Computed values

## TaCl5/fluorinated m-ZrO2(-111) (18.0 F nm⁻²), associative (non-dissociative) adsorption at 0.75 nm⁻²
r2SCAN+rVV10 results
remark: the surface is metastable, as it has a lower form; a bond of the surface opens
d_min(Cl_ads-Zr_surf): 2.65 angstrom
d_min(Ta_ads-F_surf): 2.12 angstrom
largest change in Ta-Cl bond length on adsorption: 0.254 angstrom